According to DFT (r2SCAN), O5OsRb2 [I4mm] has a formation energy of -1.47 eV per atom.
According to DFT (r2SCAN), ordered Cd0.2Zn0.8S [I-4] (temperature: 300) has a lattice thermal conductivity in its best direction at 300 K by the Boltzmann equation in r2SCAN of 14.10 W/(m K), a mean lattice thermal conductivity with one isotope of each element at 300 K by the Boltzmann equation in r2SCAN of 14.28 W/(m K), a share of the heat-carrying phonons' scattering that is by four-phonon collisions at 300 K by the Boltzmann equation in r2SCAN of 15.9 %, a free path beyond which half of the heat is carried at 300 K by the Boltzmann equation in r2SCAN of 274.3 nm, a lattice thermal conductivity along a at 300 K by the Boltzmann equation in r2SCAN of 14.10 W/(m K) and a lattice thermal conductivity along b at 300 K by the Boltzmann equation in r2SCAN of 14.10 W/(m K).
At the r2SCAN+rVV10, from the optical spectrum level, Y3Bi2Te [P-3m1] (wavelength: 1340, thickness: 10) shows a plasma energy of the free electrons of 3.66 eV.
According to DFT (r2SCAN), O8Sn3Sr2 [C2/m] has a density of 5.64 g/cm³, an energy above competing phases of 20 meV/atom and a cohesive energy of 5.10 eV/atom.
According to an optimally tuned hybrid (PBE-based), zinc metagermanate ilmenite has a tuned share of exact exchange at short range of 25.7 % and a spread of the Wannier function that it's tuned on of 0.93 Å².
According to DFT (r2SCAN), AuLa4Rh3 [Pmm2] has a net magnetic moment of 0.00 μB per atom.
At the r2SCAN+rVV10 level, SScSe [Cmcm] shows a volume of 21.8 Å³ per atom.
At the r2SCAN+rVV10 level, In3S2Se2 [C2/m] shows a plasma frequency along a of 1.88 eV, a plasma frequency along b of 4.13 eV, a plasma frequency along c of 4.11 eV and a highest plasma frequency of any direction of 4.13 eV.
According to DFT (r2SCAN), a (102) slab of ordered CuTe0.5S0.5 [P-4m2] has a surface energy of 0.43 J/m².
At the G0W0 from r2SCAN level, Br2HNd [P63/mmc] (remark: 4f levels left out) shows a calculated least direct gap by G0W0, before the exciton of 5.72 eV.
According to DFT (r2SCAN), LaY5Cu4 [P4/mmm] has a shear modulus of 31 GPa and a Young's modulus of 78 GPa.
At the r2SCAN+rVV10 level, the (103) surface of Ag2HgSiTe4 [I-4] shows a surface energy of 0.42 J/m².